Computed values

compound, space group, functional, net moment [μB/atom]
LuCu4Be, P-6m2, r²SCAN, 0.0